First-principles data

Compound  Space group  Method  Result
trigonal HfV8MoW2  P3m1, No. 156  TM  electronic density of states near the Fermi level (within about 0.4 eV) 0.735 states/eV per atom
cubic NbW3  Fm-3m, No. 225  DFT-PBEsol  bulk modulus B_0 288 GPa